Simulation summary

With MACE-MPA-0 (machine-learned potential), we obtain for Se substituting for P in Ca2Cu4Si3P (P4mm) (1 in 4) a substitution energy E_sub of -0.19 eV.

With r2SCAN, we obtain for the Al_Sn defect in Cd2HfSnO6 (R3) (1-in-4 replacement) a substitution energy E_sub of -0.97 eV.

With HSE06, we obtain for the Sb_Te defect (site 2 of 2) in Ge6SSe3Te2 (P1) (1-in-8 replacement) a substitution energy E_sub of 0.70 eV.

Calculations on the Al_Fe defect in Heusler FeCo2Ge (1-in-8 replacement) with r2SCAN yield a substitution energy E_sub of -0.38 eV.

Calculations on Sb substituting for Si in YSi2 (P6/mmm) (1 in 24) with r2SCAN yield a substitution energy E_sub of 1.18 eV.

With HSE06, we obtain for Ti substituting for V (site 2 of 2) in ZrV2 (P63/mmc) (1 in 24) a substitution energy E_sub of 0.36 eV.

Calculations on the Sb_Ge defect (3-fold site) in ZrGe2N4 (R3m) (1-in-8 replacement) with HSE06 (remark: doubtful: it includes the strain energy of another functional's geometry) yield a substitution energy E_sub of 1.93 eV.

With r²SCAN+rVV10, we obtain for the Pb_Nb defect (4-fold site) in pentaniobium trisilicide (Fmmm) (1-in-20 replacement) a substitution energy E_sub of 5.10 eV.